- monoclinic WNbS4 [Cm]: GGA-PBE DOS near E_F (about ±0.2 eV) 0.447 states/eV per atom
- WMo2 [Fmmm]: r²SCAN DOS near E_F (about ±0.2 eV) 0.529 states/eV per atom, Fermi velocity averaged over the Fermi surface 7.439 10⁵ m/s
- Co [Fm-3m], (111) surface, 8.0 Å film: WC DOS near E_F (about ±0.2 eV) 0.808 states/eV per atom, spin polarisation near the Fermi level -62.18 %, maximum atom-resolved spin moment 1.680 μ_B
- hexagonal MoZr3N4 (11-20) [P-6m2], film 4.7 angstroms in thickness: r²SCAN DOS near E_F (about ±0.2 eV) 0.576 states/eV per atom
- orthorhombic IrGe [Pnma]: WC DOS near E_F (about ±0.2 eV) 0.551 states/eV per atom
- orthorhombic NbTiB2 [Pmn21]: GGA-PBE DOS near E_F (about ±0.2 eV) 0.387 states/eV per atom
- rhombohedral NbVC2 [R-3m]: GGA-PBEsol DOS near E_F (about ±0.2 eV) 0.443 states/eV per atom, Fermi velocity averaged over the Fermi surface 4.781 10⁵ m/s
- orthorhombic NbHfN2 (001) [Pmmn], film 15.8 angstroms in thickness: optB88-vdW DOS near E_F (about ±0.2 eV) 0.346 states/eV per atom
- rhombohedral NbSTe [R3m], freestanding sheet, 4-layer stack: rev-vdW-DF2 DOS near E_F (about ±0.2 eV) 1.086 states/eV per atom
- TiMoSi2, (100) film, about 8 Å thick (on the ordered crystal's own axes), with Zr for the outermost Ti: rev-vdW-DF2 DOS near E_F (about ±0.2 eV) 0.624 states/eV per atom
- monoclinic Al2NiCo (100) [P21], film 9.1 angstroms in thickness: r²SCAN DOS near E_F (about ±0.2 eV) 0.531 states/eV per atom
- WTe2 [Pmn21], sheet, 1 layer: GGA-PBE DOS near E_F (about ±0.2 eV) 0.161 states/eV per atom
- tetragonal VNbO4 (110) [I41md], film 7.0 angstroms in thickness: r²SCAN DOS near E_F (about ±0.2 eV) 0.271 states/eV per atom, spin polarisation near the Fermi level 88.85 %, maximum atom-resolved spin moment 1.132 μ_B
- tetragonal In2TeSe (110) [P4/mmm], film 15.3 angstroms in thickness: GGA-PBE DOS near E_F (about ±0.2 eV) 0.522 states/eV per atom
- cubic NbTa [Pm-3m]: LDA DOS near E_F (about ±0.2 eV) 1.451 states/eV per atom, Fermi velocity averaged over the Fermi surface 5.434 10⁵ m/s
- NiZnSn2 [P-3m1]: r²SCAN DOS near E_F (about ±0.2 eV) 0.363 states/eV per atom, Fermi velocity averaged over the Fermi surface 9.362 10⁵ m/s
- rock-salt scandium monosulphide (001) [Fm-3m], film 7.7 angstroms in thickness: r²SCAN DOS near E_F (about ±0.2 eV) 0.446 states/eV per atom
- rhombohedral CdGeSe3 [R3m], freestanding sheet, 2-layer stack: optB86b-vdW DOS near E_F (about ±0.2 eV) 0.588 states/eV per atom
- ε-Ag3Sn [Pmmn]: PBE+D3 DOS near E_F (about ±0.2 eV) 0.259 states/eV per atom
- CaZn2Si2 [Imm2], (100) surface, 6.1 Å film: GGA-PBE DOS near E_F (about ±0.2 eV) 0.380 states/eV per atom
- β-molybdenum(IV) telluride, freestanding sheet, 2-layer stack: r2SCAN+rVV10 DOS near E_F (about ±0.2 eV) 0.263 states/eV per atom
- orthorhombic IrTiO4 [Cmmm]: PW91 DOS near E_F (about ±0.2 eV) 0.381 states/eV per atom
- Pt2Mo-type Ni2Mo [Immm]: GGA-PBE DOS near E_F (about ±0.2 eV) 0.709 states/eV per atom, Fermi velocity averaged over the Fermi surface 3.877 10⁵ m/s
- orthorhombic Sn8AuPt (010) [C222], film 5.9 angstroms in thickness: r²SCAN (remark: doubtful) DOS near E_F (about ±0.2 eV) 0.185 states/eV per atom
- Au3Bi [Pmmn], (100) surface, 7.0 Å film: GGA-PBE DOS near E_F (about ±0.2 eV) 0.440 states/eV per atom
- B2 cobalt monoaluminide (110) [Pm-3m], film 16.1 angstroms in thickness: GGA-PBE DOS near E_F (about ±0.2 eV) 0.494 states/eV per atom
- orthorhombic YLaTe6 [Amm2], freestanding sheet, 1L: PBE+D3(BJ) DOS near E_F (about ±0.2 eV) 0.227 states/eV per atom
- monoclinic TiHfS2Se2 [P2/m], freestanding sheet, 2-layer stack: optB88-vdW (remark: doubtful) DOS near E_F (about ±0.2 eV) 0.104 states/eV per atom
- rhombohedral InGaSbBi [R3m]: GGA-PBEsol DOS near E_F (about ±0.2 eV) 0.102 states/eV per atom
- tetragonal NbTaC2 (110) [P4/mmm], film 4.4 angstroms in thickness: r²SCAN DOS near E_F (about ±0.2 eV) 0.332 states/eV per atom
- B2 NiAl [Pm-3m], (110) surface, 8.2 Å film: LDA DOS near E_F (about ±0.2 eV) 0.501 states/eV per atom
- orthorhombic Zr2SiGe (100) [Pmn21], film 5.7 angstroms in thickness: GGA-PBEsol DOS near E_F (about ±0.2 eV) 0.412 states/eV per atom